DFT results

Q: What does optPBE-vdW give for Ge4Se3Te [Pm, no. 6] (-0.8% uniaxial strain along [010])?
A: The computed minimum direct band gap is 0.863 eV.

Q: What does B3PW91 give for bismuth iron oxide [P4mm, no. 99] (+2.4% uniaxial strain along [110]) (remark: doubtful: the step to a band edge, which was taken from another method's bands, may not hold here)?
A: The computed VBM–CBM gap is 3.32 eV.

Q: What does DFT (LDA) give for K2MgCl2I2 [I4/mmm, no. 139]?
A: The electron band mass is 0.40 m₀.

Task: estimate the DFT (LDA) result for bismuth monosulfide [P-3m1, no. 164] (+3.6% shear strain between [1-100] and [0001]).
Answer: strain energy 3.707 meV atom⁻¹ and shear stress 1.296 GPa

Task: estimate the DFT-PBEsol result for Zr5Ru4Co [P4/mmm, no. 123].
Answer: N(E) within ~0.2 eV of EF 0.472 states/eV per atom

Task: estimate the SCAN+rVV10 result for Rb5AuO2Se [P4/mmm, no. 123].
Answer: computed minimum direct band gap 1.456 eV

Q: What does DFT-HSE06 give for ScBiO4 [Cmmm, no. 65]?
A: The median optical excitation energy is 8.651 eV.

Q: What does PET-OMat-S (machine-learned potential) give for Sc6CrIr5 [Immm, no. 71] (at 1.5 GPa)?
A: The atomic volume is 16.8 Å³ per atom.

Task: estimate the rev-vdW-DF2 result for Nb2Pt2Se5Te3 [P3m1, no. 156] (on the lattice of Ti2Pt2Se5Te3) (remark: doubtful: the average over energy may be far from the value at the Fermi level itself, and can even change the other way).
Answer: N(E) within ~0.4 eV of EF 0.547 states/eV per atom

Task: estimate the M11-L result for Mg2Sc2Cu [I4/mmm, no. 139].
Answer: N(E) within ~0.2 eV of EF 0.653 states/eV per atom

Q: What does SevenNet-0 (machine-learned potential) give for CaFe7O12 [Im-3, no. 204] (remark: not the ground state; without LO-TO splitting)?
A: The maximum zone-center phonon frequency (no LO-TO splitting) is 522 cm⁻¹.

Task: estimate the DFT-HSE06 result for Hf3Ti3CoSeS [P-6, no. 174] (+0.8% biaxial strain in the (0001) plane).
Answer: atomic volume 16.4 Å³ per atom

Task: estimate the DFT-PBEsol result for Fe3Co4Si2 [P-3m1, no. 164].
Answer: atomic volume 10.7 Å³ per atom

Q: What does HSE12s give for VHfS4 [I-4, no. 82] (spins alternating (101) planes)?
A: The maximum site-projected spin moment is 1.096 Bohr magnetons.

Q: What does DFT-r2SCAN give for Co2PdMn4 [I4mm] (remark: not the ground state; doubtful: it includes the strain energy of another functional's geometry)?
A: The heat of formation is 0.21 eV per atom.

Q: What does DFT-HSE06 give for A15 Ti3Ir [Pm-3n] (+2% uniaxial strain along [001])?
A: The N(E) within ~0.2 eV of EF is 0.766 states/eV per atom, the strain energy is -1.214 meV atom⁻¹ and the uniaxial stress (+ tensile, − compressive) is -0.355 GPa.